First-principles data

When the added Ir atom (originally bonded to 3 Ir) carrying 2 Cl and 1 PMe3 on Ir(111) surface with an adatom (1.59 nm² surface cell) is calculated with r²SCAN+rVV10 (remark: a state may be metastable), the Bader atomic charge of Ir is 0.14 e, the net Bader charge of all ligands is -0.45 e, the Δz of the Ir atom (positive outward) is -0.08 angstrom, the shortest iridium–surface bond length is 2.48 angstrom and the residual coordination number of the Ir atom to the surface is 3.